{"compound": "aminated monoclinic HfO2(001), with 3.8 bridging NH2 and 3.8 bridging OH per nm²", "system": "MoF6 adsorbed, 1.06 nm² cell", "method": "transition-state theory on r²SCAN+rVV10", "remark": "not checked against measurements; includes a surface proton's move; the slab has a lower form", "k_B T² d ln k_des/dT for molecular desorption at 250 °C [eV]": 1.40, "log10(A_des / s⁻¹) for molecular desorption at 250 °C": 17.8, "log10[k_des,mol (s⁻¹)] at 150 °C": 1.1, "log10[k_des,mol (s⁻¹)] at 250 °C": 4.3, "log10[k_des,mol (s⁻¹)] at 350 °C": 6.4, "log10[k_des,mol (s⁻¹)] at 450 °C": 8.0}
{"compound": "bare W(110)", "system": "tetrakis(dimethylamido)hafnium adsorbed on a full inhibitor layer of acetone (bound by acetone → C3H5O* + ½ H2; 4.7 per nm²), 1.48 nm² cell", "method": "transition-state theory on r²SCAN+rVV10", "remark": "not checked against measurements; with estimated vibrations", "k_B T² d ln k_des/dT for molecular desorption at 250 °C [eV]": 0.69, "log10(A_des / s⁻¹) for molecular desorption at 250 °C": 19.1, "log10[k_des,mol (s⁻¹)] at 150 °C": 10.8, "log10[k_des,mol (s⁻¹)] at 250 °C": 12.4}
{"compound": "bare TiN(100)", "system": "tris(acetylacetonato)rhodium adsorbed, 1.78 nm² cell", "method": "transition-state theory on r²SCAN+rVV10", "remark": "not checked against measurements; crowded by its periodic images; the adsorbed molecule has a nearly broken bond", "k_B T² d ln k_des/dT for molecular desorption at 250 °C [eV]": 4.52, "log10(A_des / s⁻¹) for molecular desorption at 250 °C": 19.4, "log10[k_des,mol (s⁻¹)] at 150 °C": -34.5, "log10[k_des,mol (s⁻¹)] at 250 °C": -24.2, "log10[k_des,mol (s⁻¹)] at 350 °C": -17.2, "log10[k_des,mol (s⁻¹)] at 450 °C": -12.2}
{"compound": "Cu₂O(100) with a bridging-OH density of 5.6 nm⁻² (copper native-oxide model), holding the O-WF₅* left when WF₆ reacts with O-H* and releases HF", "system": "H2 adsorbed, 1.43 nm² cell", "method": "transition-state theory on HSE06-D3(BJ)//r²SCAN+rVV10", "remark": "not checked against measurements", "k_B T² d ln k_des/dT for molecular desorption at 250 °C [eV]": 0.02, "log10[k_des,mol (s⁻¹)] at 150 °C": 12.7, "log10[k_des,mol (s⁻¹)] at 250 °C": 12.7, "log10[k_des,mol (s⁻¹)] at 350 °C": 12.8, "log10[k_des,mol (s⁻¹)] at 450 °C": 12.8}